Simulation summary

## N-doped (11-24)[1-100] symmetric tilt GB in hcp Ru, area per solute atom of 0.65 nm²
r²SCAN results
remark: not checked against measurements; the host has moments that may be an artifact
interstitial-solute surface segregation energy, bulk Ru reference, as-cleaved solute position (negative for favorable segregation): -2.73 eV

## oxygen at the coincidence-lattice interface of ruthenium (0001) with the titanium-terminated (111) face of TiN, area per solute 1.01 nm², supercell with 16:13 surface cells, rotation angle 13.9°, in-plane strains in TiN of 0.3% and 0.3%
r²SCAN results
remark: not checked against measurements; an idealized interface, with no sites tried inside the TiN; the conductor would break within itself first
free surface segregation energy, bulk Ru interstitial site → TiN fracture surface (negative when surface-bound): -6.81 eV